Calculated properties

| Formula | Space group | System | Theory | Mean electron effective mass [electron masses] |
|---|---|---|---|---|
| Li2Se | Pn-3m | - | DFT (r2SCAN) | 0.37 |
| Sr3WO6 | C2/m | under biaxial strain of +2% in the (010) plane, other dimensions fixed | hybrid DFT (HSE06) | 0.93 |